compound, symmetry, system, theory, remark, result
Cu, Fm-3m, "kink in the A step (close-packed, with a square microfacet) on the (111) surface, unreconstructed, from the vicinal (659) surface with kinks 8.8 Å apart and terraces 8.3 Å wide, mean over the Cu atoms with 7 neighbours within 3.03 Å", GGA-PBEsol, -, displacement Δz from the ideal bulk site along the outward normal of the vicinal surface -0.13 Å; average bond length change relative to bulk -2.0 %; occupied d-band center relative to the Fermi level -2.42 eV
cubic nickel monoaluminide, "Pm-3m, #221", "step (edge ∥ [011]) on the (100) surface (Al termination), unreconstructed single-layer step, from vicinal (6 -1 1) with terrace width 12.2 Å, most stable edge termination in PBEsol at midpoint chemical potentials, its lowest-coordinated atom being 7-fold coordinated Al, deficient by 1 Al per period relative to the bulk and terraces, for the 7-fold coordinated Al atom (2.98 Å cutoff)", GGA-PBEsol, -, displacement Δz from the ideal bulk site along the outward normal of the vicinal surface -0.12 Å; average bond length change relative to bulk -2.3 %
cubic iridium, "Fm-3m, #225", "close-packed ledge of type A, with a fourfold microfacet, on (111)-oriented surfaces, 7-fold coordinated Ir atom (neighbors within 3.25 Å) on the stepped (557) surface with 13.3 Å wide terraces and unreconstructed single-layer steps", GGA-PBEsol, -, displacement Δz from the ideal bulk site along the outward normal of the vicinal surface -0.14 Å; average bond length change relative to bulk -2.2 %; occupied d-band center relative to the Fermi level -2.83 eV
cubic molybdenum, "Im-3m, #229", "[01-1]-oriented step edge, as found on vicinal surfaces inclined toward (111), on the (211) face, 10-fold coordinated Mo atom (neighbors within 3.25 Å) on the stepped (433) surface with 6.3 Å wide terraces and unreconstructed single-layer steps", GGA-PBEsol, -, displacement Δz from the ideal bulk site along the outward normal of the vicinal surface -0.08 Å; average bond length change relative to bulk -1.9 %; occupied d-band center relative to the Fermi level -2.56 eV
(01-12) hexagonal beryllium surface, "P6_3/mmc, #194", "outermost Be atom of a relaxed 1×1 slab, thickness 15.8 Å, interlayer spacing 0.44 Å at the cleavage plane", r2SCAN meta-GGA, -, outward relaxation relative to the bulk-terminated position -0.07 Å; displacement parallel to the surface from the ideal bulk site 0.05 Å; minimum Be-Be distance 2.129 Å
(100) cubic cobalt disilicide surface, "Fm-3m, #225", "fluorite-type structure, 15.9 Å slab, relaxed in the 1×1 cell, cut between atomic planes 1.33 Å apart, with Co outermost on one side and Si on the other, on the side cut with Si outermost, for the outermost Si atom", r2SCAN meta-GGA, r2SCAN probably overstates the clean faces' magnetism, outward relaxation relative to the bulk-terminated position -0.03 Å; displacement parallel to the surface from the ideal bulk site 0.00 Å; Bader charge 0.27 e; closest Si-Co contact 2.278 Å; atomic moment μat 0.00 Bohr magnetons
(111) cubic silicon surface, "Fd-3m, #227", "slab thickness 28.3 Å, relaxed 1×1 surface cell, interlayer spacing at the cut 2.36 Å, Si at a depth of 0.69 Å from the outermost atom", r2SCAN meta-GGA, -, outward relaxation relative to the bulk-terminated position 0.01 Å; displacement parallel to the surface from the ideal bulk site 0.00 Å; Bader charge 0.11 e; minimum Si-Si distance 2.326 Å; atomic moment μat 0.00 Bohr magnetons
(0001) hexagonal tantalum nitride surface, "P-6m2, #187", "WC-type structure, 17.3 Å slab, relaxed in the 1×1 cell, cut between atomic planes 1.44 Å apart, with Ta outermost on one side and N on the other, on the side cut with N outermost, for the Ta atom 1.04 Å below the outermost atom", r2SCAN meta-GGA, r2SCAN probably overstates the clean faces' magnetism, outward relaxation relative to the bulk-terminated position 0.09 Å; displacement parallel to the surface from the ideal bulk site 0.00 Å; Bader charge 2.05 e; closest Ta-N contact 1.987 Å